Computed values

MgCdTe2 in Amm2 / r2SCAN+rVV10 / energy offset between the first and second valence bands 0.02 eV
CsBiCdCl6 in P312 / r2SCAN+rVV10 / energy offset between the first and second valence bands 0.43 eV
Cs4HI2Br in P2/m / r2SCAN+rVV10 / energy offset between the first and second valence bands 1.09 eV
Ag3In(AsO4)2 in C2/m / r²SCAN / energy offset between the first and second valence bands 0.37 eV
BaAuScSe3 in P21/m / r2SCAN+rVV10 / energy offset between the first and second valence bands 0.50 eV
Cd2AsCl2 in P21/c / r2SCAN+rVV10 / energy offset between the first and second valence bands 0.78 eV
K2CeO3 in C2/m / r²SCAN / energy offset between the first and second valence bands 0.00 eV
Ba4As2O in Cmce / r2SCAN+rVV10 / energy offset between the first and second valence bands 0.03 eV
C5H4CuNS in C2/c / r2SCAN+rVV10 / energy offset between the first and second valence bands 0.06 eV
PbBeF4 in I41/amd / r²SCAN / energy offset between the first and second valence bands 0.00 eV
HgTl2Te in R-3m / r2SCAN+rVV10 / energy offset between the first and second valence bands 1.48 eV
Tl2HgF8 in C2/m / r²SCAN / energy offset between the first and second valence bands 0.64 eV
C8H5F6NO4S2 in Fdd2 / r2SCAN+rVV10 / energy offset between the first and second valence bands 0.00 eV
Na4GaRh3S8 in R-3m / r²SCAN / energy offset between the first and second valence bands 0.00 eV
Li4TiSe4 in I-42m / r²SCAN / energy offset between the first and second valence bands 0.00 eV
Rb2NaScCl6 in Fm-3m / r2SCAN+rVV10 / energy offset between the first and second valence bands 0.00 eV